{"compound": "MgZrCo4", "space_group": "F-43m", "method": "EAM (force field)", "remark": "without LO-TO splitting", "maximum zone-center phonon frequency (no LO-TO splitting) [cm⁻¹]": 362}